Simulation summary

1. rock-salt MgO with 4 Sc for Mg and 2 Mg vacancies in 16 formula units, lowest arrangement found, stress-free, space group C2/m: r2SCAN+rVV10 (remark: not checked against measurements) ECoN(Mg) 5.8, maximum displacement d_max of Mg from its ideal site 0.11 Å, maximum displacement d_max of O from its ideal site 0.23 Å
2. tetragonal (P42/nmc) ZrO2 doped with Mg on 3.12% of the cation sites, with compensating vacancies on 1.56% and uncompensated vacancies on 1.56% of the O sites, stress-free, Zr31MgO62 SQS supercell, one configuration: r2SCAN+rVV10 ECN of Mg 5.2, average bond length l_av of Mg 2.101 Å, ECN of Zr 6.6, average bond length l_av of Zr 2.153 Å, ECN of O 3.4, average bond length l_av of O 2.152 Å